{"formula": "Mn₂(CO)₁₀ adsorbate on a hydroxylated α-Al₂O₃(0001) surface with a bridging OH coverage of 15.3 per nm²", "case": "adsorbed without dissociation, 0.73/nm²", "xc": "r²SCAN+rVV10", "remark": "not checked against measurements", "ΔE_ads (negative means binding) [eV]": -0.63}
{"formula": "N,N'-diisopropylacetamidine adsorbed on α-cristobalite SiO2(101) with 4.9 single silanols per nm²", "case": "adsorbed without dissociation, 0.61/nm²", "xc": "rev-vdW-DF2//r²SCAN+rVV10", "remark": "the same calculation in r2SCAN+rVV10 missed its lab check", "ΔE_ads (negative means binding) [eV]": -1.13}
{"formula": "BCl₃ on chlorinated monoclinic HfO₂(1̄11) with 2.3 terminal and 6.9 bridging Cl per nm²", "case": "adsorbed without dissociation, 0.76/nm²", "xc": "HSE06-D3//r²SCAN+rVV10", "remark": "not checked against measurements", "ΔE_ads (negative means binding) [eV]": -0.45}
{"formula": "SiH₃(NiPr₂) adsorbed on Si(100)-(2×1) with one OH and one H per dimer, all OH on the same side of the row", "case": "adsorbed without dissociation, 0.85/nm²", "xc": "r²SCAN+rVV10", "remark": "not checked against measurements", "ΔE_ads (negative means binding) [eV]": -0.71}